PET-OMat-S (machine-learned potential) gives Ni(Al)^{0} (next to 6 Ni) in Al2Hf2Ni3Pd in P3m1 (32-atom supercell, referenced to the pure elements) an E_f of 1.25 eV.